Calculated properties

Q: What does ωB97M-V/SMD//B3LYP-D4 with 12 explicit outer waters give for [Ga(C2H3O2)(H2O)5]²⁺ + C2H3O2⁻ = [Ga(C2H3O2)2(H2O)4]⁺ + H2O (aqueous) (ligand, in any protonation state: acetate) (remark: this method missed its lab check; the method's mean absolute error on like measurements is 1.8 log units; a structure keeps a stray imaginary mode)?
A: The log stability constant (log₁₀ K) at 25 °C is 3.5 and the Δ_rG⦵(25 °C) is -19.9 kJ mol⁻¹.

Q: What does ωB97M-V/SMD//B3LYP-D4 with 12 explicit outer waters give for the reaction [Ga(H2O)6]³⁺ + C6H5O3⁻ ⇌ [Ga(C6H5O3)(H2O)4]²⁺ + 2 H2O in aqueous solution (ligand, in any protonation state: maltolate) (remark: this method missed its lab check; the method's mean absolute error on like measurements is 1.8 log units)?
A: The log stability constant (log₁₀ K) at 25 °C is 14.3 and the Δ_rG⦵(25 °C) is -81.8 kJ mol⁻¹.

Task: estimate the PBE0-D3(BJ)/SMD//B3LYP-D4 with no outer waters result for the solution-phase equilibrium SO4²⁻ + [Ru(H2O)6]²⁺ ⇌ [Ru(SO4)(H2O)5]⁰ + H2O (solvent: water) (ligand, in any protonation state: sulfate) (remark: the same calculation in ωB97M-V/SMD missed its lab check; the method's mean absolute error on like measurements is 8.8 log units; a structure keeps a stray imaginary mode).
Answer: log stability constant (log₁₀ K) at 25 °C 12.6

Task: estimate the r²SCAN-D4/SMD//B3LYP-D4 with 12 explicit outer waters result for the aqueous equilibrium [Ni(H2O)6]²⁺ + C2O4²⁻ ⇌ [Ni(C2O4)(H2O)4] + 2 H2O (ligand, in any protonation state: oxalate) (remark: the same calculation in ωB97M-V/SMD missed its lab check; the method's mean absolute error on like measurements is 1.9 log units).
Answer: log stability constant (log₁₀ K) at 25 °C 9.8

Q: What does ωB97M-V/C-PCM//B3LYP-D4 with no outer waters give for [Co(H2O)6]²⁺ + C3H5NO2S²⁻ = [Co(C3H5NO2S)(H2O)3] + 3 H2O (aqueous) (ligand, in any protonation state: L-cysteinate) (remark: the same calculation in ωB97M-V/SMD missed its lab check)?
A: The log stability constant (log₁₀ K) at 25 °C is 29.4.

Q: What does ωB97M-V/C-PCM//B3LYP-D4 with no outer waters give for the aqueous equilibrium [Sc(H2O)7]³⁺ + C2H6O7P2²⁻ ⇌ [Sc(C2H6O7P2)(H2O)5]⁺ + 2 H2O (ligand, in any protonation state: 1-hydroxyethane-1,1-diphosphonate) (remark: the same calculation in ωB97M-V/SMD missed its lab check)?
A: The log stability constant (log₁₀ K) at 25 °C is 35.2.

Task: estimate the r²SCAN-D4/SMD//B3LYP-D4 with no outer waters result for the aqueous-phase reaction [Zn(H2O)6]²⁺ + C2H8N2 → [Zn(C2H8N2)(H2O)4]²⁺ + 2 H2O (ligand, in any protonation state: ethylenediamine) (remark: the same calculation in ωB97M-V/SMD missed its lab check; the method's mean absolute error on like measurements is 8.8 log units).
Answer: log stability constant (log₁₀ K) at 25 °C 11.1

Q: What does PBE0-D3(BJ)/SMD//B3LYP-D4 with no outer waters give for the binding of F⁻ to [VOF3(H2O)]⁻ in water to give [VOF4]²⁻ and H2O (remark: the same calculation in ωB97M-V/SMD missed its lab check; the method's mean absolute error on like measurements is 8.8 log units)?
A: The log stability constant (log₁₀ K) at 25 °C is 11.4.

Q: What does ωB97M-V/SMD//B3LYP-D4 with no outer waters give for [Co(H2O)6]²⁺ + CHN4⁻ = [Co(CHN4)(H2O)5]⁺ + H2O (aqueous) (ligand, in any protonation state: tetrazolate) (remark: this method missed its lab check; the method's mean absolute error on like measurements is 8.1 log units)?
A: The log stability constant (log₁₀ K) at 25 °C is 5.7 and the Δ_rG⦵(25 °C) is -32.4 kJ mol⁻¹.

Q: What does PBE0-D3(BJ)/SMD//B3LYP-D4 with 12 explicit outer waters give for the reaction [Au(H2O)4]³⁺ + C3H4N2 ⇌ [Au(C3H4N2)(H2O)3]³⁺ + H2O in aqueous solution (ligand, in any protonation state: pyrazole) (remark: the same calculation in ωB97M-V/SMD missed its lab check; the method's mean absolute error on like measurements is 2.2 log units)?
A: The log stability constant (log₁₀ K) at 25 °C is 9.9.

Task: estimate the PBE0-D3(BJ)/SMD//B3LYP-D4 with 12 explicit outer waters result for the aqueous-phase complex formation equilibrium [In(H2O)6]³⁺ + HO2⁻ ⇄ [In(HO2)(H2O)5]²⁺ + H2O (ligand, in any protonation state: peroxide) (remark: the same calculation in ωB97M-V/SMD missed its lab check; the method's mean absolute error on like measurements is 2.2 log units).
Answer: log stability constant (log₁₀ K) at 25 °C 7.3

Q: What does ωB97M-V/SMD//B3LYP-D4 with no outer waters give for the conversion of aqueous [Ni(H3SiO4)(H2O)5]⁺ and H3SiO4⁻ into dissolved [Ni(H3SiO4)2(H2O)4] plus H2O (ligand, in any protonation state: silicate) (remark: this method missed its lab check; the method's mean absolute error on like measurements is 8.1 log units)?
A: The log stability constant (log₁₀ K) at 25 °C is 6.7 and the Δ_rG⦵(25 °C) is -38.0 kJ mol⁻¹.

Q: What does ωB97M-V/C-PCM//B3LYP-D4 with no outer waters give for the aqueous equilibrium [Au(H2O)4]³⁺ + C3H3N2⁻ ⇌ [Au(C3H4N2)(OH)(H2O)2]²⁺ + H2O (ligand, in any protonation state: imidazole) (remark: the same calculation in ωB97M-V/SMD missed its lab check)?
A: The log stability constant (log₁₀ K) at 25 °C is 72.6.

Q: What does r²SCAN-D4/SMD//B3LYP-D4 with 12 explicit outer waters give for the formation of [Ni(C5H5N)(H2O)5]²⁺ from [Ni(H2O)6]²⁺ and C5H5N in aqueous solution with release of H2O (ligand, in any protonation state: pyridine) (remark: the same calculation in ωB97M-V/SMD missed its lab check; the method's mean absolute error on like measurements is 1.9 log units)?
A: The log stability constant (log₁₀ K) at 25 °C is 6.8.

Q: What does PBE0-D3(BJ)/SMD//B3LYP-D4 with 12 explicit outer waters give for the formation of [Zn(C3H3NS)(H2O)5]²⁺ from [Zn(H2O)6]²⁺ and C3H3NS in aqueous solution with release of H2O (ligand, in any protonation state: thiazole) (remark: the same calculation in ωB97M-V/SMD missed its lab check; the method's mean absolute error on like measurements is 2.2 log units)?
A: The log stability constant (log₁₀ K) at 25 °C is 3.8.

Q: What does ωB97M-V/C-PCM//B3LYP-D4 with no outer waters give for [Sn(H2O)5]²⁺ + H3SiO4⁻ = [Sn(H3SiO4)(H2O)4]⁺ + H2O (aqueous) (ligand, in any protonation state: silicate) (remark: the same calculation in ωB97M-V/SMD missed its lab check)?
A: The log stability constant (log₁₀ K) at 25 °C is 24.2.